[PBE] lutetium orthotantalate [No. 13], -3% biaxial strain in the (001) plane (remark: doubtful): E_strain = 18.57 meV atom⁻¹
[PBE] WTiO4 [C2/m], -1% biaxial strain in the (001) plane: maximum first-shell Ti–neighbour separation r_max = 1.974 Å, ε_zz (z normal to the (001) plane) = 0.546 %
[PBE0] NaMgAs [No. 129], -2.25% biaxial strain in the (001) plane, other dimensions held: calculated E_g = 2.60 eV
[r2SCAN+D3(BJ)] MnC2O6 [No. 14], spins alternating (001) planes: maximum site-projected spin moment = 2.992 μ_B, ΔE vs. FM start = -7.86 meV per Mn atom